DFT results

- Tutton's salt Cs2Ni(SO4)2·6H2O: r²SCAN+U shear modulus 9.9 GPa, Young's modulus of elasticity 26.5 GPa, ν 0.34, density 2.90 g/cm^3, incompressibility K 28.0 GPa, universal anisotropy 0.99
- Mn2NbHf (P4/mmm, no. 123): r²SCAN imaginary part of the interband dielectric function at 3 eV 15, imaginary part of the interband dielectric function at 5 eV 9.1